DFT results

According to hybrid DFT (HSE06), C diffusing interstitially in monoclinic ZrO2 (path: the lowest for long-range travel along one line, charge +4) (remark: not checked against measurements) has a migration energy barrier of 0.91 eV.

At the optB86b-vdW on r2SCAN geometries level, Mo migration by the interstitial mechanism in HfN (Fm-3m) (remark: not checked against measurements) shows a migration energy for three-dimensional diffusion of 1.46 eV and a highest saddle-point energy along the Mo diffusion path relative to bulk Mo of 11.92 eV.

At the optB86b-vdW on r2SCAN geometries level, Ni diffusing interstitially in TaC (#225) (remark: not checked against measurements) shows a migration energy for three-dimensional diffusion of 2.51 eV and a highest saddle-point energy along the Ni diffusion path relative to bulk Ni of 7.15 eV.

According to RPBE on r2SCAN geometries, Co migration by the vacancy mechanism in WC (P-6m2) (on W's site, paired with a vacancy of W) (remark: not checked against measurements; activation energies built on it missed their lab check) has a barrier to migration parallel to the (001) plane of 3.33 eV, an upper bound on the migration barrier for three-dimensional diffusion of 3.99 eV and a highest saddle-point energy for solute jumps, relative to the most stable solute–vacancy pair of 2.31 eV.

According to DFT (r2SCAN), diffusion of the Cu self-interstitial along the (211) twin boundary in θ-CuAl2 (remark: not checked against measurements) has a [01-1] migration barrier of 1.25 eV, an in-plane diffusion barrier ⊥ [01-1] of 1.25 eV, a lowest-direction migration energy relative to bulk of 0.50 eV and a migration barrier in the easiest direction minus the bulk's, plus the segregation energy of -0.31 eV.

At the DFT (PBEsol) level, a single Zr vacancy on Zr3Al(110) (L12 structure, Al/Zr termination) (bulk-terminated, minimum-surface-energy termination) (remark: the same calculation in r2SCAN missed its lab check on pure metals' adatoms; its lowest form is Al vacancy plus Al on Zr's site; this ideal face wouldn't be stable in equilibrium) shows an energy barrier to migration parallel to [001] of 1.65 eV, a Q_∥ (E_f + E_m) for diffusion parallel to [001], stoichiometric crystal at 300 °C of 1.97 eV, a hopping barrier along [001] measured from the deepest metastable state on the hop path of 1.34 eV, a migration energy barrier transverse to [001] of 2.15 eV, an activation energy for diffusion perpendicular to [001] (formation + migration), stoichiometric crystal at 300 °C of 2.47 eV and an E_m across [001] (from the lowest metastable state on the path) of 1.84 eV.

According to DFT (r2SCAN), vacancy-mediated migration of Si in Ta2C (#164) (replacing tantalum, with a tantalum-site vacancy as its partner) (remark: not checked against measurements; activation energies built on it missed their lab check) has a barrier to migration parallel to the (001) plane of 3.68 eV, an upper bound on the migration barrier for three-dimensional diffusion of 5.26 eV and a highest saddle-point energy for solute jumps, relative to the most stable solute–vacancy pair of 3.68 eV.

According to DFT (r2SCAN), Al-Y divacancy in Al3Y (P63/mmc) (remark: this method missed its lab check on diffusion in compounds; a lower path may exist) has a migration barrier in the basal plane of 2.45 eV, an E_a for diffusion in the a–b plane, formation energy included, stoichiometric material at 300 °C of 5.74 eV, a migration energy in the basal plane, referenced to the lowest-energy metastable state on the migration path of 2.38 eV, a c-axis migration barrier of 1.76 eV, an activation energy for diffusion along c (formation + migration), stoichiometric crystal at 300 °C of 5.04 eV and a migration energy along c, referenced to the lowest-energy metastable state on the migration path of 1.69 eV.

According to PBEsol on r2SCAN geometries, vacancy-mediated migration of Ag in NiAl (#221) (replacing aluminum, with an aluminum-site vacancy as its partner) (remark: not checked against measurements; activation energies built on it missed their lab check) has a migration energy for three-dimensional diffusion of 2.38 eV and a highest saddle-point energy for solute jumps, relative to the most stable solute–vacancy pair of 2.38 eV.

At the RPBE level, lutetium-on-aluminum-site plus aluminum monovacancy pair in Al3Lu (#221) (remark: the same calculation in r2SCAN missed its lab check on diffusion in compounds) shows a migration energy barrier of 0.98 eV and a diffusion activation energy Q, E_f + E_m, stoichiometric composition at 300 °C of 3.84 eV.

According to DFT (PBEsol), diffusion of the Co vacancy along the coincidence interface of Si-terminated CoSi2(111) with Si-terminated 3C-SiC(111) (matched at 9:13 surface cells, rotated by 13.9°, SiC strained by 1.5% and 1.5%) (remark: the same calculation in r2SCAN missed its lab check; an idealized interface) has a [-101] migration barrier of 2.53 eV, a [1-21] migration barrier of 2.53 eV, a lowest-direction migration energy relative to bulk of -0.03 eV and a migration barrier in the easiest direction minus the bulk's, plus the segregation energy of -0.84 eV.

According to optB86b-vdW on r2SCAN geometries, Li migration by the vacancy mechanism in Ti2N (P42/mnm) (on Ti's site, paired with a vacancy of Ti) (remark: not checked against measurements; activation energies built on it missed their lab check) has a migration energy for three-dimensional diffusion of 2.20 eV and a highest saddle-point energy for solute jumps, relative to the most stable solute–vacancy pair of 0.96 eV.

According to optB86b-vdW on r2SCAN geometries, Ru migration by the vacancy mechanism in Al3Sc (Pm-3m) (on Al's site, paired with a vacancy of Al) (remark: not checked against measurements; activation energies built on it missed their lab check) has a migration energy for three-dimensional diffusion of 1.91 eV and a highest saddle-point energy for solute jumps, relative to the most stable solute–vacancy pair of 1.91 eV.

At the DFT (PBEsol) level, Mn diffusing interstitially in cubic diamond (C) (path: the lowest for long-range travel, charge 0) (remark: a change of spin could lower the barrier) shows a migration energy barrier of 2.20 eV.

At the hybrid DFT (HSE06) level, B migration by the interstitial mechanism in β-Si3N4 (P63/m) (path: the lowest for long-range travel along one line, charge -1) (remark: not checked against measurements) shows a migration energy barrier of 0.86 eV.

At the RPBE on r2SCAN geometries level, Co migration by the vacancy mechanism in Ta2N (P-31m) (on Ta's site, paired with a vacancy of Ta) (remark: not checked against measurements; a lower path may be missing; activation energies built on it missed their lab check) shows a barrier to migration parallel to the (001) plane of 3.03 eV, an upper bound on the migration barrier for three-dimensional diffusion of 3.09 eV and a highest saddle-point energy for solute jumps, relative to the most stable solute–vacancy pair of 1.55 eV.

According to RPBE, the Si vacancy on Ni/Si-terminated δ-Ni2Si(001) (bulk-terminated, minimum-surface-energy termination) (remark: the same calculation in r2SCAN missed its lab check on pure metals' adatoms; its lowest form is Si vacancy plus Ni vacancy plus Ni adatom; a lower path may exist; a lower form of the defect may exist; may not be converged with the cell's size; this ideal face wouldn't be stable in equilibrium) has a migration energy barrier transverse to [010] of 1.12 eV and an energy of the saddle point for diffusion perpendicular to [010] with respect to the unreconstructed defect of 0.94 eV.

At the HSE06 on r2SCAN geometries level, Ag diffusing interstitially in Ti2CN (#141) (alloy with an ordered atomic arrangement) (remark: not checked against measurements; a hybrid on so coarse a k-mesh is unreliable in a metal) shows a migration barrier E_m (∥ [100]) of 1.39 eV.

At the DFT (r2SCAN) level, vacancy-mediated Ge diffusion on the Ga sublattice in zincblende GaP (path: the lowest for long-range travel, charge -2) (remark: not checked against measurements) shows a migration energy barrier of 2.31 eV, a migration volume (positive if pressure raises the barrier) of 0.4 Å3, a rate of change of the diffusion barrier with equibiaxial tensile strain in the (001) plane, lowest value over orientations of -55 meV/%, a biaxial strain sensitivity of the activation energy for migration, (001) plane, tension positive, signed maximum over orientations of 104 meV/%, a minimum strain derivative of the migration barrier over orientations, uniaxial stress along [110] (tensile strain positive) of -34 meV/% and a highest change in migration barrier per unit tensile strain over all orientations, uniaxial stress along [110] of 65 meV/%.

At the DFT (r2SCAN) level, B migration by the interstitial mechanism in Al (Fm-3m) (path: the lowest for long-range travel) shows a migration energy barrier of 1.01 eV.

At the DFT (r2SCAN) level, Mo–Si vacancy pair in Mo3Si (#223) (remark: this method missed its lab check on diffusion in compounds) shows a migration energy barrier of 1.93 eV, a diffusion activation energy Q, E_f + E_m, stoichiometric composition at 300 °C of 7.12 eV and an E_m relative to the lowest metastable minimum on the path of 1.82 eV.

According to DFT (r2SCAN), S diffusing interstitially in diamond-cubic Ge (#227) (path: the lowest for long-range travel, charge 0) has a migration energy barrier of 1.32 eV.

According to DFT (PBEsol), B diffusing interstitially in WC-type TaN (path: the lowest for long-range travel within one plane) (remark: not checked against measurements) has a migration energy barrier of 0.36 eV.

According to DFT (PBEsol), vacancy-mediated Ni diffusion on the Zn sublattice in wurtzite ZnO (#186) (path: the lowest for long-range travel within one plane, charge -2) (remark: not checked against measurements) has a migration energy barrier of 0.86 eV.